| formula | system | functional | remark | activation barrier (from the adsorbed state) [eV] | transition-state energy (relative to the separated reactants) [eV] |
|---|---|---|---|---|---|
| amorphous SiO2 with a methylated surface, used as a model of SiOCH, having 2.8 Si-CH3 and 1.4 OH per square nanometer | reaction O-H* + SiH2(NEt2)2 → O-SiH2(NEt2)* + HNEt2 (SiH2(NEt2)2 = bis(diethylamino)silane), cell footprint 1.45 nm² | optB88-vdW//r2SCAN+rVV10 | r2SCAN+rVV10 missed its lab check on barriers; a higher saddle may lie on the way; one patch of a glass that a learned potential made; the slab may have a lower form | 0.41 | -0.88 |